DFT results

According to rev-vdW-DF2, PtP$_{2}$S$_{6}$ (C2/m) has an interchain binding energy of 120 meV/Å and an E$_{chain}$ − E$_{bulk}$ per unit length (free chain vs. most stable solid) of 189 meV/Å.
At the r²SCAN+rVV10 level, SbBr (P2$_{1}$/m) shows an interchain binding energy of 214 meV/Å.